formula & space group & functional & net magnetic moment [μB/atom] \\
\hline
Cs$_{2}$SnI$_{6}$ & No. 225 & DFT (r2SCAN) & 0.00 \\
NaLuOsH$_{6}$ & No. 216 & r2SCAN+rVV10 & 0.00 \\
Rb$_{2}$Li$_{2}$TiTe$_{4}$ & No. 132 & r2SCAN+rVV10 & 0.00 \\
TiMoBAs & No. 164 & DFT (r2SCAN) & 0.00 \\
MoRu & Pmma & DFT (r2SCAN) & 0.00 \\
TaAu$_{2}$ & No. 71 & DFT (r2SCAN) & 0.00 \\
ScTa$_{2}$C$_{2}$ & No. 166 & DFT (r2SCAN) & 0.00 \\
SrMg$_{3}$Ga & No. 129 & DFT (r2SCAN) & 0.00 \\
PbBrCl & No. 166 & DFT (r2SCAN) & 0.00 \\
TlPb$_{2}$Te$_{2}$Br & No. 71 & DFT (r2SCAN) & 0.00 \\
Ba$_{2}$Hg & No. 139 & r2SCAN+rVV10 & 0.00 \\
LiGe$_{2}$As$_{3}$ & No. 36 & r2SCAN+rVV10 & 0.00 \\
Li$_{3}$Cu$_{3}$Nb$_{2}$S$_{8}$ & No. 199 & DFT (r2SCAN) & 0.00 \\
Pt2TeCl2 & Ibam & r2SCAN+rVV10 & 0.00 \\
AgTe$_{2}$ & No. 14 & r2SCAN+rVV10 & 0.00 \\
LiAsSe2 & Cc & r2SCAN+rVV10 & 0.00 \\
Nb$_{5}$W & No. 65 & DFT (r2SCAN) & 0.00 \\
RbAg2Sc3Te6 & C2/m & r2SCAN+rVV10 & 0.00 \\
TaRuAs & No. 216 & DFT (r2SCAN) & 0.00 \\
Li$_{2}$CaZn & No. 225 & DFT (r2SCAN) & 0.00 \\
Mo$_{2}$P & No. 194 & DFT (r2SCAN) & 0.00 \\
Li$_{2}$(BF$_{4}$)(BH$_{4}$) & No. 81 & DFT (r2SCAN) & 0.00 \\
PtZnGe & No. 131 & DFT (PBEsol) & 0.00 \\
LiTaO$_{3}$ & No. 52 & DFT (r2SCAN) & 0.00 \\